clean Ru(0001), band of the symmetric C-H stretch of CH3 bonded to three Ru (one mode per cell) at the reacting site after the step NMe2* → NMe* + CH3* (earlier: NMe2 is adsorbed alone), 1.0 nm² per periodic cell by r2SCAN+rVV10 (remark: such values missed their lab check in r2SCAN+rVV10; the product may have lower forms) -> harmonic wavenumber 2775 cm-1, anharmonic wavenumber (Morse estimate) 2629 cm-1, harmonic wavenumber with D in place of H 1990 cm-1
clean Al(111), band of the torsion of CH3 bonded to N (one mode per cell) at the reacting site after the step SiMe3(NMe2) → SiMe3* + NMe2*, 1.1 nm² per periodic cell by DFT-PBEsol (remark: such values missed their lab check in r2SCAN+rVV10; the product may have lower forms) -> harmonic wavenumber 273 cm-1
zinc blende InP, P self-interstitial, charge +1, Cs symmetry, local vibrational mode: the highest of 7 found about its light atoms by RPBE at r2SCAN's lattice -> harmonic wavenumber (64-site cell, one k-point) 438 cm-1
α-cristobalite SiO2(101) with 4.9 single silanols per nm², band of the bend of OH bonded to Ru and Si (one mode per cell) at the reacting site before the step O-Ru(C5H5)* + H2O → O-Ru(OH)* + CpH (earlier: RuCp2 binds at O-H and loses Cp as CpH), 1.6 nm² cell by rev-vdW-DF2 (remark: such values missed their lab check in r2SCAN+rVV10) -> harmonic wavenumber 955 cm-1
β-Si3N4(0001) with 6.0 NH2 and 6.0 NH per nm², band of the scissor of NH2 bonded to Si (4 modes per cell) at the reacting site before the step N-H* + HfCl4 → N-HfCl3* + HCl, 1.5 nm² cell by rev-vdW-DF2 (remark: such values missed their lab check in r2SCAN+rVV10) -> harmonic wavenumber (intensity-weighted mean) 1481 cm-1
hydroxylated monoclinic HfO2(-111) with terminal and bridging OH densities of 2.3 and 2.3 nm⁻² respectively, band of the Hf-O stretch of OH bonded to Hf (one mode per cell) at the reacting site after the step O-H* + RuCp2 → O-Ru(C5H5)* + CpH, 1.3 nm² per periodic cell by rev-vdW-DF2 (remark: such values missed their lab check in r2SCAN+rVV10; the product may have lower forms; less sure, as it couples to atoms that were held) -> harmonic wavenumber 533 cm-1
HfZrO4 in Pc, No. 7, Ta replacing Hf complexed with a H interstitial, polar orthorhombic phase, Hf and Zr in alternate (001) planes, charge -1, C1 symmetry, local vibrational mode: the 3rd highest of 3 by HSE06 at r2SCAN's lattice -> harmonic wavenumber 1016 cm-1
bare Mo(110), band of the rock of CH3 bonded to Mo and Si (mixed with the rock of CH3 bonded to Si; the higher in wavenumber of 2 such; one mode per cell) at the reacting site before the step F* + SiMe3* → SiMe3F (earlier: SiMe3F dissociates at its bond to F), 1.1 nm² cell by rev-vdW-DF2 (remark: such values missed their lab check in r2SCAN+rVV10) -> harmonic wavenumber 823 cm-1
diamond-cubic Ge, Ga on a lattice site complexed with a H interstitial, at the measured lattice, charge 0, Cs but nearly C3v symmetry, local vibrational mode: the highest of 3, mainly a stretch of Ge-H by DFT-PBEsol (remark: rough, as the stretch pulls hard on its neighbours) -> harmonic wavenumber (64-site cell, one k-point) 1879 cm-1
wurtzite AlN, Sc replacing Al complexed with the N self-interstitial, charge -3, Cs symmetry, local vibrational mode: the highest of 3, mostly of atoms other than the defect's N by HSE06 at r2SCAN's lattice -> harmonic wavenumber (72-site cell, one k-point) 1077 cm-1
cubic MgO in Fm-3m, No. 225, Ti replacing Mg complexed with a H interstitial, charge +1, C3v symmetry, local vibrational mode: the 2nd highest of 2, 2-fold degenerate by PBEsol at r2SCAN's lattice -> harmonic wavenumber 1458 cm-1
2H-WSe2, N replacing Se complexed with O replacing Se, 2H polytype, at the measured lattice, charge -1, C3v symmetry, local vibrational mode: the 2nd highest of 5, 2-fold degenerate by DFT-PBEsol -> harmonic wavenumber 550 cm-1
wurtzite ZnO, Cu replacing Zn complexed with N replacing O, charge -1, C3v symmetry, local vibrational mode: the highest of 2, 2-fold degenerate by RPBE at r2SCAN's lattice (remark: its lab check passed, but had no case like this; may lie within the host's longitudinal optical band) -> harmonic wavenumber 613 cm-1
Si0.5Ge0.5(100) with every dimer's Si capped by OH and its Ge by H, the OH groups on alternate sides of the row, band of the Mo-O stretch of O bonded to Mo and Si (mixed with the Si-O stretch of O bonded to Mo and Si; one mode per cell) at the reacting site after the step O-H* + MoO2Cl2 → O-MoO2Cl* + HCl, 1.2 nm² per periodic cell by r2SCAN+rVV10 (remark: one random arrangement of the alloy; the product may have lower forms) -> harmonic wavenumber 881 cm-1, harmonic wavenumber with D in place of H 881 cm-1
wurtzite GaN in P63mc, Al on Ga's site next to B on Ga's site, charge +1, Cs symmetry, local vibrational mode: the 9th highest of 10 found about its light atoms, in a phonon gap by DFT (r2SCAN) (remark: its lab check passed, but had no case like this; further local modes may be missing) -> harmonic wavenumber 395 cm-1
a-InGaZnO4 with 6.9 surface OH sites per nm², band of the O-H stretch of hydrogen-bonded OH bonded to Ga and In (the lower in wavenumber of 2 such; one mode per cell) at the reacting site before the step O-H* + O-SiH2(NEt2)* → (O)2SiH2* + HNEt2 (earlier: SiH2(NEt2)2 binds at O-H and loses NEt2 as HNEt2), 1.2 nm² per periodic cell by r2SCAN+rVV10 (remark: such values missed their lab check in r2SCAN+rVV10; one small patch, and a learned potential made the glass) -> harmonic wavenumber 3249 cm-1, harmonic wavenumber with D in place of H 2371 cm-1